Pt on Se's site in free-standing monolayer InSe; DFT-HSE06; q at E<sub>F</sub> = E<sub>VBM</sub> + E<sub>g</sub>/2: 0.00 e; only stable charge state: 0.00 e
an adatom of Si on free-standing monolayer phosphorene; r2SCAN+rVV10; q at E<sub>F</sub> = E<sub>VBM</sub> + E<sub>g</sub>/2: 0.00 e
an adatom of Li on free-standing monolayer 1T-HfS2; r2SCAN+rVV10; q at E<sub>F</sub> = E<sub>VBM</sub> + E<sub>g</sub>/2: 1 e
adsorbed F atom on free-standing monolayer 2H-MoS<sub>2</sub> under 2% biaxial compressive strain; r2SCAN+rVV10; q at E<sub>F</sub> = E<sub>VBM</sub> + E<sub>g</sub>/2: 0.00 e
tetragonal TiPbO<sub>3</sub>, ruthenium on the lead site, using elemental reference phases for the atomic chemical potentials; DFT-HSE06 (remark: a hybrid suits this metal reservoir poorly; not checked against measurements); lowest-formation-energy charge state at midgap: 1 e